Al3Pt2Sr2 (100) [C2/m], 14.6 Å slab by PET-OMat-S (machine-learned potential) -> surface energy per unit area 0.88 J/m2